DFT results

Compound; Symmetry; Case; Theory; Remark; Result
organosilicate glass (SiCOH) with CH3/Si = 2/3 (Si27C18O45H54 model); -; reaction Si-CH3 + HBr → Si-Br + CH4 of one molecule with one Si-CH3 bond, one typical bond, r = 1.83 Å, θ(Si–C–X) = 109°/110°/113°, nearest neighbors of attacked Si: 3 O and 1 C, of leaving C: 3 H and 1 Si; PBE0-D3(BJ) on r2SCAN+rVV10 geometries; "the same calculation in r2SCAN+rVV10 missed its lab check on reaction energies; the glass is a bond-switching model"; ΔE_rxn (vs. free molecule + empty glass, by-product removed to the gas phase, negative = favourable) -0.91 eV
CHNC(CH3)NC adsorbed on Ir(111); -; -; optB88-vdW//rev-vdW-DF2; the same calculation in rev-vdW-DF2 missed its lab check; formation energy referenced to gas-phase CH4, NH3 and H2 4.34 eV
gaseous TeH(SiH3)⁻; -; doublet, anion of: hydrido(silyl)tellurium; ωB97X-D3(BJ); -; "Hirshfeld charge on Te -0.47 e; Hirshfeld charge of the monatomic H ligand on the Te center -0.04 e; Hirshfeld charge on SiH3 -0.49 e; Te Hirshfeld spin population 0.37; Hirshfeld ρs of the terminal H at the central Te 0.01; silyl Hirshfeld spin population 0.62"
an isolated pair of neutral Rh and Os atoms; -; lowest electronic state found; scalar-relativistic r2SCAN; -; "energy gap between the two lowest electronic configurations found at 1.8 Å 0.01 eV; energy gap between the two lowest electronic configurations found at 2 Å 0.23 eV; energy gap between the two lowest electronic configurations found at 2.2 Å 0.36 eV"
bare Mo(110) slab; -; reaction EtI → C2H5* + I* (EtI = iodoethane), supercell area of 1.12 nm²; RPBE//r2SCAN+rVV10; not checked against measurements; adsorbed-product state energy with respect to the isolated reactants -2.08 eV
(110)-oriented Nb; -; -; r2SCAN+rVV10; -; d-band center εd (top-layer Nb, vs. EF) 0.98 eV
gaseous WO(CH3O)Cl3; -; -; ωB97X-D3(BJ); -; permanent dipole moment 3.78 D
first transition state in the aqueous cleavage of the Si-O bond of SiF2-O in the ring SiF2O(SiH2O)2 (a cluster model of strained SiO2) by water (helped by H3PO4); -; "3 further explicit waters, etchant at 1 mol/L, associative path; at this point: Si-O forms"; B3LYP-D4/C-PCM; -; "d(Si–O) for the bond to the leaving group 1.641 Å; imaginary frequency magnitude 81 1/cm; d(Si–O) of the forming bond 2.169 Å; bond angle between the attacking and departing groups 82 °"
H at an interstitial site in amorphous In-Ga-Zn oxide (In:Ga:Zn = 1:1:2 at. ratio); -; 162-atom cell, configuration 1, Fermi energy at the conduction band edge, ½H2 reference; HSE; "a learned potential made the glass; the activation energy is too high, to judge by measurements"; ΔEf(min) + ΔEm(long-range) for charge state +1 0.31 eV
asymmetric 41.0° grain boundary (1 -11 7)/(3 -3 1) (Σ57) in CsCl-type RuAl; -; -; r2SCAN + Landauer transport; "this method missed its lab check on pure metals' clean boundaries; a form of nearly equal energy has another resistance"; "resistance-area product 1.34 fΩ m²; 1 − T̄ for electrons incident from the (1 -11 7) grain (T̄ = mean transmission probability) 64.3 %; 1 − T̄ for electrons incident from the (3 -3 1) grain (T̄ = mean transmission probability) 64.9 %; Landauer conductance divided by cross-sectional area 0.4820 ×10¹⁵ S/m²"
an antiparallel bilayer of PtS2 sliding from AbC AcB to AbC BaC stacking; -; at -2% biaxial strain, sites lettered from the bottom, anions in capitals; rev-vdW-DF2; "the same calculation in r2SCAN+rVV10 missed its lab check; sensitive to the choice of valence shells"; domain wall width w_shear (FK model) 2.99 nm
pristine (100) surface of TiN; -; "tricarbonyl(trimethylenemethane)ruthenium adsorbed on a full inhibitor layer of trichloro(propyl)silane (bound by Si(nPr)Cl3 → SiC3H7Cl2* + Cl*; 1.7 per nm²), less one molecule per cell,, 10 Pa gas pressure, 1.78 nm² cell"; transition-state theory on rev-vdW-DF2//r2SCAN+rVV10; "not checked against measurements; its electronic state is in doubt; with estimated vibrations"; log10 of the equilibrium site occupancy (fraction of sites) by the intact molecule at 250 °C, neglecting reactions -5.5
bare, unpassivated (110) GaAs; -; S atom (bonded to H and C, and to Ga of the surface) of intact adsorbed EtSH, coverage 0.74 × 10¹⁴ cm⁻²; HSE06 ΔSCF on r2SCAN+rVV10 geometries; its lab check passed, but had no case like this; BE(S 2p3/2) relative to E_vac of the surface prior to adsorption (single-line experimental calibration) 168.60 eV
SnO2 (P42/mnm) with Sb on 3.12% of the Sn sites (8.6×10²⁰ cm⁻³); -; periodic array of neutral dopants, at the undoped r2SCAN lattice, no spin-orbit coupling; LAK on r2SCAN geometries; the same calculation in HSE06 missed its lab check; calculated doping-induced change in the separation of the host-like conduction and valence band edges -0.111 eV
0.25 ML O(hcp)/Ru(0001)-(2×2); -; "Si atom (bonded to 3 H and N; Si-N 1.78 Å) of intact adsorbed trisilylamine, coverage 0.99 × 10¹⁴ cm⁻²"; r2SCAN ΔSCF on r2SCAN+rVV10 geometries; "its lab check passed, but had no case like this; at best metastable, as a reacted form is lower"; Si 2p3/2 BE (vs. EF, one-point calibration to experiment) 101.09 eV
W; Im-3m, no. 229; [001]-oriented step edge on the (110) face, W atom coordinated by 11 atoms within 3.28 Å, non-reconstructed (210) vicinal with single-height steps separating terraces of width 6.7 Å; GGA-PBEsol; -; "outward displacement from the bulk position normal to the vicinal surface 0.00 Å; average relative bond-length change Δd/d_bulk -0.2 %; occupied d-band center relative to the Fermi level -2.38 eV"
pristine (0001) facet of α-phase Al2O3; -; "surface Al atom (bonded to 5 O; 1.5 Å below the adsorbate-free surface's top heavy atom) beside intact adsorbed BCl3, coverage 0.73 × 10¹⁴ cm⁻²"; HSE06 ΔSCF on r2SCAN+rVV10 geometries; "its lab check passed, but had no case like this; its calibration, in a metal, may not carry over; at best metastable, as a reacted form is lower; a bond of the surface opens"; BE(Al 2p3/2) relative to E_vac of the surface prior to adsorption (single-line experimental calibration) 78.89 eV
CH2CHCHCH adsorbed on Rh(111); -; -; rev-vdW-DF2; this method missed its lab check; ΔE_form (ref. CH4(g) and H2(g)) 2.86 eV
monoclinic P21/c ZrO2 doped with 6.25% Si on the cation sites; -; fully relaxed, single Zr30Si2O64 SQS; HSE; not checked against measurements; "minimum pseudocubic lattice parameter 5.135 Å; bpc (apc ≤ bpc ≤ cpc) 5.179 Å; long-axis lattice parameter of the pseudocubic cell 5.361 Å"
rutile TiO2 supercell (8 formula units) containing 1 oxygen vacancy and 2 Y substituting for Ti; -; film orientation: (101), in-plane lattice: clamped to SnO2, space group: P1, configuration: lowest in energy found, axes: ideal rutile cell; DFT-LDA; not checked against measurements; "lattice parameter a 4.741 Å; b-axis length 4.733 Å; c 3.098 Å; V/f.u. 34.57 Å³; max. cell-angle deviation from 90° 5.9 °"
bcc Mo(110)/bcc Mo(110) contact with an hcp Ru(0001) interlayer (4 atomic planes); -; stack listed bottom to top, 14:15:14 surface unit cells, maximum strain 1.8%, twist between close-packed rows of successive crystals 11° then 11°; r²SCAN; an idealized interface; "interlayer separation d (lower Mo/Ru) 2.27 Å; shortest Mo–Ru bond length between the bottom Mo and the Ru film 2.43 Å"
Br transfer from adsorbed SiH2Br to the Si/Ti-terminated C54-TiSi2(131) surface (unit cell with a < b < c) to give SiH2* and Br*; -; -; RPBE//rev-vdW-DF2; -; activation energy (Ea) relative to the adsorbed reactant state 0.03 eV
Li in place of Zn at the 180° domain wall on (21-30) in wurtzite ZnO; -; an IDB* with a kink every 2½ cells, whose step moves those kinks, charge -1, one defect per 89 Å² of wall; r2SCAN+rVV10; "not checked against measurements; uncorrected for its images' field, which can attract the wall"; "trapping energy of the defect at the domain wall, positive if attractive 0.057 eV; absolute difference in defect energy between the two domains 0.000 eV"
gas-phase dissociative ionization e⁻ + Si(nPr)(OMe) → Si(OMe) + nPr⁺ (rearranged) + 2 e⁻; -; -; CCSD(T)//ωB97X-D3(BJ); not checked against measurements; thermodynamic threshold (T = 0 K) 10.27 eV